Computed values

1. Bi3Te2S (space group P-3m1), Si_Bi (next to 3 Bi), 1 in 18: rVV10 (remark: doubtful) substitutional energy 1.18 eV